1. SiTe4Tl2Zn(100) surface [I-42m, No. 121], 16.7 Å thick layer: vdW-DF2 EA 4.97 eV
2. InN6Sc2Y3(010) surface [Cmmm, No. 65], 14.2 Å thick layer: DFT (r2SCAN) EA 2.76 eV